First-principles data

TaNbN (tantalum niobium nitride) (space group P4/nmm), neutral Ta-site vacancy, simulation box of 24 atoms by r2SCAN+SOC → electronic density of states near the Fermi level (within about 0.4 eV) 0.626 states/eV per atom
Rb2ZnNiCl6 (space group P-3) by SCAN → maximum local spin moment 1.602 Bohr magnetons